First-principles data

formula  case  functional  shortest bond length from Sn to the ligand's carbonyl O [Å]  longest bond length from Sn to the ligand's carbonyl O [Å]  bond length from Sn to hydroxide [Å]  bond length from Sn to water [Å]
aqueous [Sn(C5H7O2)(OH)(H2O)]  distorted seesaw, singlet, ligand bound by 2 carbonyl O; ligand, in any protonation state: acetylacetonate  B3LYP-D4/C-PCM with no outer waters  2.226  2.242  2.092  2.823